First-principles data

formula & functional & first-electron trap depth [eV] & relaxation energy for the first trapped electron [eV] \\
\hline
fourfold-coordinated vacancy adjacent to Ti and Y in HfO$_2$ at Δμ(O) = −4.15 eV & HSE & 2.23 & 1.12 \\